Simulation summary

RbHg2TiBr8 (P-1, #2) | r2SCAN+U+rVV10 | average Bader volume of Rb: 29.9 Å³ | average Bader volume of Hg: 23.8 Å³ | average Bader volume of Ti: 10.4 Å³ | average Bader volume of Br: 36.8 Å³
LaCu4AsP2 (P4/nmm, #129) | DFT (r2SCAN) | lightness (L*): 76 | CIELAB a* (+ red, − green): -1 | colour coordinate b*: -2 | CIE 1976 a,b chroma: 2
Ca4In3 (R-3m, #166) | DFT (r2SCAN) | average Bader volume of Ca: 17.6 Å³ | average Bader volume of In: 51.0 Å³
SiBrCl (Cc) | r2SCAN+rVV10 | calculated band gap Eg: 2.0 eV
RbIn5S8 (C2/m, #12) | DFT (r2SCAN) | mean Bader effective charge QB of Rb: 0.86 e | mean Bader effective charge QB of In: 1.43 e | mean Bader effective charge QB of S: -1.00 e
Ti6FeZn5 (Immm, #71) | DFT (r2SCAN) | plasma energy ħω_p: 1.48 eV | Fermi velocity vF (rms): 1.54 ×10⁵ m/s | ρ·λ: 38.2 ×10⁻¹⁶ Ω m² | plasma frequency along the direction where it is lowest: 1.32 eV | maximum plasma frequency: 1.71 eV | ρ0λ along the best axis: 29.9 ×10⁻¹⁶ Ω m²
LuZnSn2 (P4/nmm, #129) | DFT (r2SCAN) | number of 5d electrons per lutetium atom in filled states: 2.5 | centroid of the occupied Lu 5d PDOS (EF = 0): -2.66 eV | number of 4f electrons per lutetium atom in filled states: 14 | centroid of the occupied Lu 4f PDOS (EF = 0): -5.34 eV | number of 3d electrons per zinc atom in filled states: 10 | centroid of the occupied Zn 3d PDOS (EF = 0): -7.82 eV
Sc5ZrAg4 (P4/mmm) | DFT (r2SCAN) | volume-specific absorption cross-section σ_abs/V of a small sphere in H₂O (400–700 nm): 25 μm²/μm³ | volume-specific absorption cross-section σ_abs/V of a small sphere in H₂O (700–1350 nm): 7.9 μm²/μm³